Q: What does r²SCAN give for AcPtInSn2 (Imm2)?
A: The mass density is 9.78 g/cm3, the energy above the lowest-energy combination of other phases is 7 meV per atom, the crystal binding energy relative to isolated atoms is 4.38 eV atom⁻¹ and the density of states at the Fermi energy is 0.32 per eV per atom.

Task: estimate the r2SCAN+rVV10 result for TbZrSb (I4/mmm, tetragonal).
Answer: mass density 8.17 g/cm3, energy above the lowest-energy combination of other phases -18 meV per atom and density of states at the Fermi energy 0.93 per eV per atom

Task: estimate the r²SCAN result for Ra3CoScO6 (Pc).
Answer: mass density 7.49 g/cm3, energy above the lowest-energy combination of other phases -2 meV per atom and crystal binding energy relative to isolated atoms 5.40 eV atom⁻¹

Q: What does r²SCAN give for Sr5Al9 (R-3m, rhombohedral)?
A: The mass density is 3.20 g/cm3, the energy above the lowest-energy combination of other phases is 0 meV per atom, the crystal binding energy relative to isolated atoms is 3.25 eV atom⁻¹ and the density of states at the Fermi energy is 0.41 per eV per atom.